Computed values

At the HSE06+D3 level, orthorhombic elemental fluorine [Fmmm] (pressurized to 2 GPa) shows a frequency of the lowest Γ-point optical mode (negative values denote imaginary frequencies) of -60.67 cm-1. According to WC, orthorhombic Mo<sub>2</sub>RuAl [Immm] has a N(E) within ~0.2 eV of E<sub>F</sub> of 0.478 states/eV per atom and a mean Fermi speed of 4.821 10⁵ m/s. At the r2SCAN+D3(BJ) level, trigonal TiTaSnSe<sub>6</sub> [P3m1] (with the lattice vectors of HfTaSnSe<sub>6</sub>) shows a N(E) within ~0.2 eV of E<sub>F</sub> of 0.356 states/eV per atom. According to PET-OMat-S (machine-learned potential), rhombohedral Hg<sub>2</sub>Cd<sub>3</sub>S<sub>4</sub>Se [R3m] has a volume per atom of 27 Å^3/atom. According to DFT-r2SCAN, ZnAlSbS [R3m] (remark: doubtful: the gap is so narrow that the bands may be inverted) has a hole eff. mass (directional harmonic avg.) of 0.226 m0. At the DFT-r2SCAN level, trigonal NbWSiC<sub>3</sub> [P3m1] ((10-10) plane strained biaxially by -0.8%) shows a unit-cell edge length c of 8.403 Å, a volumetric mass density of 7.683 g cm⁻³, a mean nearest-neighbor separation of 1.969 Å, a shortest bond length from Nb to its first coordination sphere of 2.048 Å, a first-shell Nb bond distance (max.) of 2.080 Å and an out-of-plane strain ε<sub>⊥</sub> for the (10-10) orientation of 0.581 %. At the TM level, ZnCuP [P-62m] shows a N(E) within ~0.2 eV of E<sub>F</sub> of 0.287 states/eV per atom. At the DFT-PBEsol level, monoclinic In<sub>2</sub>GaAsBi<sub>2</sub> [Cm] shows a N(E) within ~0.2 eV of E<sub>F</sub> of 0.401 states/eV per atom, a Hill-averaged shear modulus G<sub>H</sub> of 18.34 GPa, a Young's modulus E in the Hill approximation of 49.35 GPa, a Poisson's ratio ν<sub>H</sub> in the Hill approximation of 0.345, a longitudinal wave speed c<sub>L</sub> in a polycrystal of 3.012 km s⁻¹ and a polycrystalline transverse sound velocity of 1.464 km s⁻¹. At the DFT-PBEsol level, tetragonal HfZrTa<sub>2</sub>Ge<sub>2</sub> [I4mm] (uniaxially strained by -0.5% along [110]) shows a volume per atom of 18 Å^3/atom. According to GW (G₀W₀@r2SCAN), SrGeSO6 [P312] has a calculated energy gap of 6.5 eV. According to DD-RSH-CAM, cubic barium zinc tungstate [Fm-3m] (+3.6% biaxial (110) strain at constant perpendicular cell length) has a calculated energy gap of 5.5 eV. At the r2SCAN50 level, rhombohedral Hg<sub>2</sub>Zn<sub>3</sub>S<sub>2</sub>Se<sub>3</sub> [R3m] (with the lattice vectors of Cd<sub>2</sub>Zn<sub>3</sub>S<sub>2</sub>Se<sub>3</sub>) shows a calculated energy gap of 3.3 eV.